{"formula": "Si(100)-(2×1):H with one H bonded to each Si of every dimer", "case": "gain peak (mostly the C-H stretch of CH2 bonded to C and N) in the infrared difference spectrum (after less before, reacting groups only, field normal to the surface, 20 cm-1 line width) of the step Si-H* + Hf(NEt2)4 → Si-Hf(NEt2)3* + HNEt2, supercell cross-section 1.2 nm²", "xc": "r2SCAN+rVV10", "remark": "not checked against measurements; the product may have lower forms", "increase in infrared intensity per cell (equivalent single line of the same height) [km/mol]": 44}
{"formula": "bare hexagonal La2O3(0001)", "case": "gain peak (mostly the rock of CH3 bonded to N; the higher in wavenumber of 2 such) in the infrared difference spectrum (after less before, reacting groups only, field normal to the surface, 20 cm-1 line width) of the step SiMe3(NMe2) → SiMe3* + NMe2*, 1.2 nm² cell", "xc": "r2SCAN+rVV10", "remark": "not checked against measurements; the product may have lower forms", "increase in infrared intensity per cell (equivalent single line of the same height) [km/mol]": 7.7}
{"formula": "α-cristobalite SiO2(101) with 4.9 single silanols per nm²", "case": "gain peak (mostly the antisymmetric C-H stretch of CH3 bonded to C) in the infrared difference spectrum (after less before, reacting groups only, field normal to the surface, 20 cm-1 line width) of the step O-SiMe3* + SiH2(NEt2)2 → O-SiH2(NEt2)* + SiMe3(NEt2) (earlier: SiMe3(NMe2) binds at O-H and loses NMe2 as HNMe2), 1.6 nm² cell", "xc": "r2SCAN+rVV10", "remark": "not checked against measurements; the product may have lower forms", "increase in infrared intensity per cell (equivalent single line of the same height) [km/mol]": 7.8}
{"formula": "OH-covered monoclinic HfO2(-111) (2.3 terminal OH nm⁻², 2.3 bridging OH nm⁻²)", "case": "gain peak (mostly the C-H stretch of CH2 bonded to Al and C) in the infrared difference spectrum (after less before, reacting groups only, field normal to the surface, 20 cm-1 line width) of the step O-H* + AlEt3 → O-AlEt2* + C2H6, supercell cross-section 1.3 nm²", "xc": "r2SCAN+rVV10", "remark": "not checked against measurements; the product may have lower forms", "increase in infrared intensity per cell (equivalent single line of the same height) [km/mol]": 17}
{"formula": "Ir(111) (clean)", "case": "gain peak (mostly the symmetric C-H stretch of CH2 bonded to two C) in the infrared difference spectrum (after less before, reacting groups only, field normal to the surface, 20 cm-1 line width) of the step Ru(EtCp)2 → C14H17Ru* + H* (Ru(EtCp)2 dissociates at a C-H bond of an ethyl's CH3), supercell cross-section 1.0 nm²", "xc": "r2SCAN+rVV10", "remark": "not checked against measurements; the product may have lower forms", "increase in infrared intensity per cell (equivalent single line of the same height) [km/mol]": 4.7}
{"formula": "bare SnO2(110) in the rutile structure", "case": "gain peak (mostly the Mo-O stretch of O bonded to Mo) in the infrared difference spectrum (after less before, reacting groups only, field normal to the surface, 20 cm-1 line width) of the step MoO2Cl2 → MoO2Cl* + Cl*, supercell cross-section 1.3 nm²", "xc": "r2SCAN+rVV10", "remark": "not checked against measurements; the product may have lower forms", "increase in infrared intensity per cell (equivalent single line of the same height) [km/mol]": 81}
{"formula": "β-Si3N4(0001) functionalized with NH2 at 6.0/nm² and NH at 6.0/nm²", "case": "gain peak (mostly the antisymmetric N-H stretch of weakly hydrogen-bonded NH2 bonded to Hf and Si; the higher in wavenumber of 2 such) in the infrared difference spectrum (after less before, reacting groups only, field normal to the surface, 20 cm-1 line width) of the step N-HfCl2(NH2)* + NH3 → N-HfCl(NH2)2* + HCl (earlier: HfCl4 binds at N-H and loses Cl as HCl, then NH3 replaces the grafted group's Cl with NH2, releasing HCl), supercell cross-section 1.5 nm²", "xc": "r2SCAN+rVV10", "remark": "not checked against measurements; the product may have lower forms", "increase in infrared intensity per cell (equivalent single line of the same height) [km/mol]": 5.2}
{"formula": "bare Mo(110)", "case": "gain peak (mostly the rock of CH3 bonded to C) in the infrared difference spectrum (after less before, reacting groups only, field normal to the surface, 20 cm-1 line width) of the step SiH3(NiPr2) → SiH3* + NiPr2*, 1.1 nm² cell", "xc": "r2SCAN+rVV10", "remark": "not checked against measurements; the product may have lower forms", "increase in infrared intensity per cell (equivalent single line of the same height) [km/mol]": 6.8}
{"formula": "Si0.5Ge0.5(100) with each dimer bearing OH at its Si end and H at its Ge end, on alternating sides from dimer to dimer along the row", "case": "gain peak (mostly the Ge-H stretch of GeH bonded to three Si) in the infrared difference spectrum (after less before, reacting groups only, field normal to the surface, 20 cm-1 line width) of the step O-H* + HfCl4 → O-HfCl3* + HCl, supercell cross-section 1.2 nm²", "xc": "r2SCAN+rVV10", "remark": "not checked against measurements; one random arrangement of the alloy; the product may have lower forms", "increase in infrared intensity per cell (equivalent single line of the same height) [km/mol]": 16}
{"formula": "W(110) (clean)", "case": "gain peak (mostly the C-O stretch of O bonded to C and W) in the infrared difference spectrum (after less before, reacting groups only, field normal to the surface, 20 cm-1 line width) of the step Mo(CO)6 → Mo(CO)5* + CO*, supercell cross-section 1.1 nm²", "xc": "r2SCAN+rVV10", "remark": "not checked against measurements; the product may have lower forms", "increase in infrared intensity per cell (equivalent single line of the same height) [km/mol]": 5.0}
{"formula": "bare (110) facet of InP", "case": "gain peak (mostly the symmetric C-H stretch of CH3 bonded to Si) in the infrared difference spectrum (after less before, reacting groups only, field normal to the surface, 20 cm-1 line width) of the step SiMe3(NMe2) → SiMe3* + NMe2*, supercell cross-section 1.5 nm²", "xc": "r2SCAN+rVV10", "remark": "not checked against measurements; the product may have lower forms", "increase in infrared intensity per cell (equivalent single line of the same height) [km/mol]": 2.2}
{"formula": "Ru(0001) (clean)", "case": "gain peak (mostly the scissor of NH2 bonded to two Ru) in the infrared difference spectrum (after less before, reacting groups only, field normal to the surface, 20 cm-1 line width) of the step N2H4 → NH2* + NH2* (N2H4 dissociates at its N-N bond), supercell cross-section 1.0 nm²", "xc": "r2SCAN+rVV10", "remark": "not checked against measurements; the product may have lower forms", "increase in infrared intensity per cell (equivalent single line of the same height) [km/mol]": 55}